Within PBEsol0, cubic AsRb3 (space group Fm-3m) is found to have a mean atomic volume of 36.4 A^3/atom. hexagonal B4VZr (space group P6/mmm) was studied in r²SCAN, where its average DOS within approximately ±0.2 eV of the Fermi level equals 0.304 states/eV per atom, its intraband plasma frequency ω_p (isotropic average) equals 5.809 eV, its bare in-plane plasma frequency ω_p,ab equals 6.155 eV, its free-carrier plasma energy in the c direction equals 5.045 eV, its direction-averaged ρλ equals 9.262 10⁻¹⁶ Ω m² and its product of resistivity and electron mean free path in the ab plane equals 8.317 10⁻¹⁶ Ω m². Within r2SCAN+D4, rhombohedral HNaTeZn (space group R-3m) is found to have a calculated minimum direct band gap of 2.807 eV. monoclinic S4Se2Sn3 (space group C2/m) was studied in PBEsol+D3(BJ) (remark: doubtful), where its harmonic mean of the directional hole effective masses equals 0.482 m_e.